{"compound": "Co2O", "space_group": "Pnnm", "method": "MS0", "remark": "doubtful: the cell isn't fully relaxed", "calculated VBM–CBM gap [eV]": 0.00}